DFT results

[DFT-PBEsol] Co (P63/mmc), randomly placed P atoms on Co sites, concentration of 12.0 per 100 lattice sites, magnetic moments initialized parallel: shortest distance from P to the nearest P = 2.35 Å, shortest distance from P to the nearest Co = 2.12 Å, shortest distance from Co to the nearest Co = 2.31 Å
[DFT-PBEsol] Al (Fm-3m), randomly placed P atoms on Al sites, defect-to-lattice-site ratio 2.9:100: shortest distance from P to the nearest P = 3.17 Å, shortest distance from P to the nearest Al = 2.48 Å, shortest distance from Al to the nearest Al = 2.73 Å
[DFT-PBEsol] NiSi (Pnma), randomly placed P atoms on Si sites, c = 3.1/100 per lattice site, or 6% relative to Si sites only: shortest distance from P to the nearest P = 2.74 Å, shortest distance from P to the nearest Si = 2.62 Å, shortest distance from P to the nearest Ni = 2.19 Å, shortest distance from Si to the nearest Si = 2.61 Å, shortest distance from Si to the nearest Ni = 2.25 Å, shortest distance from Ni to the nearest Ni = 2.57 Å
[DFT-PBEsol] amorphous Cu65P35 (a-Cu65P35), generated by melt quenching (remark: a learned potential made the glass): shortest distance from P to the nearest P = 2.14 Å, shortest distance from P to the nearest Cu = 2.16 Å, shortest distance from Cu to the nearest Cu = 2.39 Å
[DFT-PBEsol] amorphous Rh80P20, melt-quenched (remark: a learned potential made the glass): shortest distance from P to the nearest P = 3.01 Å, shortest distance from P to the nearest Rh = 2.18 Å, shortest distance from Rh to the nearest Rh = 2.45 Å
[DFT-PBEsol] Ru (P63/mmc), randomly placed P atoms on Ru sites, defect-to-lattice-site ratio 3.1:100: shortest distance from P to the nearest P = 2.98 Å, shortest distance from P to the nearest Ru = 2.44 Å, shortest distance from Ru to the nearest Ru = 2.58 Å